DFT results

HSE run on W3Se2 (I4/mmm) finished: computed energy gap = 0.00 eV
r²SCAN run on hexagonal Hf6PtIn2 (P-62m), neutral Hf-site vacancy (14-fold site), 27-atom cell finished: electronic density of states near the Fermi level (within about 0.4 eV) = 0.855 states/eV per atom
PET-OMAD-S (machine-learned potential) run on hexagonal Ti4GaGeN2 (P-6m2) finished: frequency of the lowest Γ-point optical mode (negative values denote imaginary frequencies) = 95.35 cm-1
GGA-PBEsol run on CuIrS2 (P21/m), (010) surface, 12.5 Å film finished: EA = 5.00 eV
PET-OMat-S (machine-learned potential) run on ZrTiSnS6 (R3), sheet, 1 layer (remark: doubtful: it includes the strain energy of another functional's geometry) finished: ΔE_f = -1.01 eV/atom
optB88-vdW run on CsCl-type RuAl, Ru-site Pb, 1 in 16 (remark: doubtful: it includes the strain energy of another functional's geometry) finished: energy of substitution = 2.43 eV
r²SCAN+D3(BJ) run on rhombohedral Sb2Te3 (R-3m), Sb-site B, 1 in 14 finished: energy of substitution = 1.85 eV
HSE run on trigonal FeCoNi2 (P-3m1) (remark: doubtful: the run may have ended in a false, metastable or unconverged electronic or spin state) finished: magnetic moment = 1.64 μ_B/atom
PET-OMat-S (machine-learned potential) run on tetragonal SrLa3LiMg (I4/mmm) finished: Voigt–Reuss–Hill shear modulus = 12.35 GPa, polycrystalline Young's modulus (Hill) = 31.33 GPa, highest Γ-point phonon frequency of the simulation cell = 263.4 cm-1, ΔE_mix vs. P4/mmm SrLa3Mg2 and P4/mmm SrLa3Li2 = -1.733 meV atom⁻¹, Poisson's ratio (Hill) = 0.268, v_L (polycrystal) = 3.051 km/s
r²SCAN+D3(BJ) run on MgZn2O3 (P-3m1), (11-20) surface, 6.0 Å film finished: E_surf = 2.17 J m-2
PET-MAD-S 1.6 (machine-learned potential) run on Pt2Pd9Cu (P4/mmm) finished: bulk modulus = 182 GPa
r²SCAN run on Al12Si (Im-3), (001) surface, 7.6 Å film finished: E_vac − E_F = 4.13 eV
r²SCAN run on anti-CdCl2-type Y2C (remark: doubtful: the average over energy may be far from the value at the Fermi level itself, and can even change the other way) finished: electronic density of states near the Fermi level (within about 0.2 eV) = 0.772 states/eV per atom
PET-OMat-S (machine-learned potential) run on FePt4Ni3 (I4/mmm) finished: frequency of the lowest Γ-point optical mode (negative values denote imaginary frequencies) = 78.60 cm-1
HSE12s run on wurtz-stannite Ag2HgGeS4 (Pmn21) finished: photon energy at which the absorption coefficient reaches 10 μm⁻¹ = 2.931 eV, R at 589 nm = 22.77 %, real part of the complex refractive index at 589 nm = 2.800, imaginary part of the refractive index at 589 nm = 0.248, real part of the complex refractive index at 193 nm = 2.358, imaginary part of the refractive index at 193 nm = 1.394
SevenNet-0 (machine-learned potential) run on tetragonal Sc2Pd2Pb (P4/mbm) finished: cell volume per atom = 20.1 Å3/atom
HSE run on KPF6 (R-3), (11-20) surface, 7.3 Å film (remark: doubtful) finished: E_surf = 0.07 J m-2
v2-sregTM run on monoclinic Sc4BiAs2 (P2_1/m), neutral Bi-site vacancy, 28-atom cell finished: electronic density of states near the Fermi level (within about 0.4 eV) = 0.720 states/eV per atom
HSE run on orthorhombic IrCo4Al5 (Cmmm) (remark: doubtful: it includes the strain energy of another functional's geometry) finished: ΔE_f = -0.59 eV/atom
LDA run on orthorhombic Cd2SeTe (Pmc2_1), (010) facet, 7.7 Å film finished: computed minimum direct band gap = 0.987 eV
r²SCAN+D3(BJ) run on K2NbCl6 (P-3m1), neutral H interstitial, 27-atom cell finished: electronic density of states near the Fermi level (within about 0.4 eV) = 0.650 states/eV per atom
r²SCAN run on tetragonal Ag2TeI4 (I4/m), (100) facet, 16.0 Å film finished: EA = 5.02 eV
TASK run on Pb3TiSn2O9 (P3m1), In substituting for Pb (site 3 of 3), 1 in 6 (remark: doubtful) finished: total magnetization of the cell = 1 Bohr magnetons, max. atomic spin moment m_s = 0.469 Bohr magnetons
r²SCAN run on monoclinic MnPd3Pt2 (C2) (remark: not the ground state) finished: ΔE_f = -0.31 eV/atom
optB86b-vdW run on tetragonal ScMnGe (P4/nmm) (remark: doubtful: it includes the strain energy of another functional's geometry) finished: ΔE_f = -0.57 eV/atom
PET-OMat-S (machine-learned potential) run on monoclinic Ta4ScV7 (P2/m), far pair finished: pair interaction energy E_int (negative values indicate attraction) = -0.029 eV
r²SCAN run on CdHg2S3 (Cmc21) finished: bulk modulus = 59 GPa
r²SCANh run on trigonal Al2BP2As (P3m1), As-site Si (next to 4 Al), 1 in 8 finished: computed widest band gap in the vicinity of the Fermi level = 0.513 eV, computed HOMO-LUMO gap = 0.000 eV
GAM run on monoclinic YZr2Zn9 (C2/m), Zr-site Na, 1 in 6 finished: electronic density of states near the Fermi level (within about 0.4 eV) = 0.572 states/eV per atom
AM05 run on orthorhombic InI2 (Pnna), (001) facet, 16.6 Å film finished: VBM depth below vacuum = 6.09 eV
MS1 run on β-Ti3Au (Pm-3n), Ti-site Ca, 1 in 24 (remark: doubtful: it includes the strain energy of another functional's geometry) finished: energy of substitution = 2.77 eV
GGA-PBEsol run on trigonal CdHgSSe (P3m1) finished: c44 = 12.74 GPa, Poisson's ratio (Hill) = 0.376, v_L (polycrystal) = 3.394 km/s, transverse sound velocity v_t of the polycrystalline aggregate = 1.511 km/s, Debye temperature from elastic constants = 169.5 K